DFT results

compound	case	functional	remark	thermochemical threshold E_th(0 K) [eV]
the gas-phase dissociative electron attachment e⁻ + CoCp(C4H6) → Co(C4H6)⁻ + Cp	ligand: butadiene	r2SCAN-D4//ωB97X-D3(BJ)	not checked against measurements; the double hybrid and the other functionals disagree; a ground state's spin is unsure	3.76
gas-phase ion-pair formation e⁻ + SiMe3(hfac) → SiMe3⁺ + hfac⁻ + e⁻	hfac: hexafluoroacetylacetonato	ωB97M-V//ωB97X-D3(BJ)	not checked against measurements	6.75